First-principles data

CsRbMg2F6 (space group P-6m2, #187) was studied in PET-MAD-S 1.6+D3(BJ) (machine-learned potential), where its G_Hill equals 10.36 GPa, its isotropic Young's modulus in the Voigt–Reuss–Hill (VRH) scheme equals 28.09 GPa, its C11 equals 50.94 GPa, its C12 equals 22.96 GPa, its C13 equals 7.41 GPa and its C33 equals 129.2 GPa. Within PET-OMat-S (machine-learned potential), MoNbCN (space group P4/mmm) is found to have a G_Hill of 118.8 GPa, an isotropic Young's modulus in the Voigt–Reuss–Hill (VRH) scheme of 315.0 GPa, a C11 of 488.6 GPa, a C12 of 299.6 GPa, a C13 of 139.9 GPa and a C33 of 581.8 GPa. zinc-blende aluminum monophosphide was studied in GFN1-xTB (tight binding), where its G_Hill equals 37.89 GPa, its isotropic Young's modulus in the Voigt–Reuss–Hill (VRH) scheme equals 96.14 GPa, its C11 equals 102.5 GPa, its C12 equals 52.62 GPa, its C44 equals 50.14 GPa and its VRH Poisson's ratio equals 0.269. Within DFT-PBE, SnGeSe2 (space group P4/mmm, #123) (remark: doubtful) is found to have a G_Hill of 34.92 GPa, an isotropic Young's modulus in the Voigt–Reuss–Hill (VRH) scheme of 85.88 GPa, a C11 of 98.32 GPa, a C12 of 50.16 GPa, a C13 of 10.15 GPa and a C33 of 138.8 GPa. Within DFT (LDA), wurtzite SiGe is found to have a G_Hill of 62.16 GPa, an isotropic Young's modulus in the Voigt–Reuss–Hill (VRH) scheme of 150.3 GPa, a VRH Poisson's ratio of 0.209, an empirical Vickers hardness estimate of 9.386 GPa and a polycrystalline P-wave velocity of 6.445 km s⁻¹. Within SevenNet-l3i5 (machine-learned potential), Zn2InScO5 (space group P63/mmc, #194) is found to have a G_Hill of 48.37 GPa, an isotropic Young's modulus in the Voigt–Reuss–Hill (VRH) scheme of 129.9 GPa, a C11 of 213.8 GPa, a C12 of 129.5 GPa, a C13 of 84.24 GPa and a C33 of 220.1 GPa. cubic cadmium(II) telluride was studied in PET-OMAD-S+D3(BJ) (machine-learned potential), where its G_Hill equals 13.02 GPa, its isotropic Young's modulus in the Voigt–Reuss–Hill (VRH) scheme equals 35.64 GPa, its C11 equals 54.85 GPa, its C12 equals 40.25 GPa and its C44 equals 19.18 GPa. As measured, CdTe (F-43m) has a shear modulus of 14.2 GPa, a Young's modulus of 35.9 GPa (ceramic, 298 K, hot pressed), a C11 of 53.51 GPa (zincblende, 298 K), a C12 of 36.81 GPa (zincblende, 298 K) and a C44 of 20.4 GPa (cubic). Within DFT-PBEsol, MoSi2-type FeAl2 (space group I4/mmm) is found to have a G_Hill of 116.1 GPa, an isotropic Young's modulus in the Voigt–Reuss–Hill (VRH) scheme of 279.2 GPa, a C11 of 279.3 GPa, a C12 of 96.34 GPa, a C13 of 111.1 GPa and a C33 of 217.8 GPa.